DFT results

compound & space group & system & method & result & observed \\
\hline
RaZr2O5 & C2/m & - & r²SCAN & energy of formation -3.53 eV/atom & - \\
chernovite-(Y) (yttrium arsenate) & - & (100) facet & r²SCAN & surface energy 0.71 J/m2 & - \\
YMo2Co10 & Immm & - & r²SCAN & net moment 1.21 μB/atom & YMo2Co10 (ThMn12 type, I4/mmm): saturation moment per atom 1 μB (average per 3d transition metal atom) \\
Dy2Sn2O7 & Fd-3m & - & r²SCAN & lattice thermal conductivity along a at 300 K by the Boltzmann equation in r2SCAN 3.45 W/(m K); lattice thermal conductivity along b at 300 K by the Boltzmann equation in r2SCAN 3.45 W/(m K); lattice thermal conductivity along c at 300 K by the Boltzmann equation in r2SCAN 3.45 W/(m K); free path beyond which half of the heat is carried at 300 K by the Boltzmann equation in r2SCAN 60.8 nm; mean lattice thermal conductivity with one isotope of each element at 300 K by the Boltzmann equation in r2SCAN 3.46 W/(m K); share of the heat-carrying phonons' scattering that is by four-phonon collisions at 300 K by the Boltzmann equation in r2SCAN 17.3 % & - \\
monoclinic V₄W₅Mo₂ & C2/m, #12 & - & r²SCAN & shear modulus 100 GPa; Young's modulus 268 GPa & - \\
tetragonal Fe₂Be (312) & I4/mcm, #140 & - & r²SCAN & work function 4.49 eV & - \\
monoclinic Au₂InTe₃ (101) & Cc, #9 & - & r2SCAN+rVV10 & surface energy 0.38 J/m2 & - \\
columbite-type magnesium metavanadate & - & - & HSE06 & calculated least direct gap 3.61 eV & - \\
tetragonal Be₂GeSiP₄ (100) & I-4, #82 & - & r²SCAN & surface energy 1.24 J/m2 & - \\
wurtz-stannite Cu₂HgSiS₄ (010) & - & - & r²SCAN & ionization energy 5.29 eV & - \\
Sc5NCl8 & C2/m & - & r²SCAN & shear modulus 26 GPa; Young's modulus 64 GPa & - \\
monoclinic SrHfGeO₅ & C2/c, #15 & - & r2SCAN+rVV10 & shear modulus 40 GPa; Young's modulus 108 GPa & - \\